According to GGA-PBE, a (110)-oriented L10 NiFe surface (10.7-Å-thick slab) (remark: doubtful: the k-mesh, or the interpolation on it, may be too coarse) has a density of states within about 0.2 eV of the Fermi energy of 0.973 states/eV per atom and an electron spin polarization in an energy window around EF of -50.85 %. According to PBE0@PBE, a neutral Sr-on-Ca antisite (site 2 of 3) in SrCa3Hg2Sn2 [P-4m2] (32-atom cell) has a calculated max. energy gap near EF of 0.759 eV and a calculated energy gap between occupied and unoccupied states of 0.759 eV. At the GGA-PBE level, MgCdTe2 [P3m1, No. 156] shows an a-axis lattice constant of 4.644 Å and a unit-cell parameter c of 7.575 Å. According to BLYP, a (111)-oriented LiCd surface [Fd-3m, No. 227] (11.2-Å-thick slab) has a density of states within about 0.2 eV of the Fermi energy of 0.344 states/eV per atom.